First-principles data

Q: What does r2SCAN+rVV10 give for S adatom on H-terminated Si(111) (one H per top-layer Si atom) (coverage 0.87 per nm², reacted: SH (with H from the surface, on Si)) (remark: not checked against measurements; other products may be lower)?
A: The ΔE_ads, reactive, from the gas phase (exothermic < 0) is -3.82 eV.